| formula | space group | system | functional | remark | result |
|---|---|---|---|---|---|
| IrYSi3 | I4mm | Ge_Si defect (5-fold site), 1 in 15 | DFT (r2SCAN) | - | substitutional energy 0.31 eV |
| In3Co2 | P-3m1 | - | DFT (r2SCAN) | - | theoretical band gap 0.00 eV |
| Pd3NiSi2Ge2 | Pm | - | PET-OMat-S (machine-learned potential) | - | bulk modulus 135 GPa |
| Zn5Sc4Sr (110) | P4/mmm | 4.8 Å film | DFT (r2SCAN) | - | γ_surf 1.18 J m-2 |
| Ge2SiC | R3m | - | DFT (r2SCAN) | - | lattice parameter a 3.581 Å; c-axis length 17.74 Å |
| IrCaB (100) | C2/m | 7.0 Å film | PET-OMAD-S (machine-learned potential) | doubtful | γ_surf 1.82 J m-2 |
| Al3Pt2Rh | P4/mmm | - | DFT (r2SCAN) | - | lattice parameter a 2.926 Å; c-axis length 9.828 Å; mass per unit volume 11.33 g cm⁻³; average distance from each atom to its closest neighbor 2.624 Å; minimum distance between any two atoms 2.582 Å |
| Pd4Y3Sr | Cm | - | MS0 | doubtful: it includes the strain energy of another functional's geometry | formation enthalpy -0.81 eV per atom |
| YBa2O3F (100) | P4/nmm | 6.5 Å film | hybrid DFT (HSE06) | - | electron affinity (EA) 0.98 eV |
| AlFeLa2O6 | R-3 | neutral Al_Fe defect, 40-atom cell | DFT (PBEsol) | not the ground state | net spin magnetic moment per cell 15 μB; max. atomic spin moment ms 3.879 μB |
| Al3CuCo2 (101) | P4/mmm | 5.4 Å film | hybrid DFT (HSE06) | - | spin polarisation near the Fermi level 42.59 %; max. atomic spin moment ms 1.690 μB |
| Hg3Zn2Te5 | C2 | (100) surface, 10.0 Å film | vdW-DF3-opt2 | doubtful: it includes the strain energy of another functional's geometry | γ_surf 0.49 J m-2 |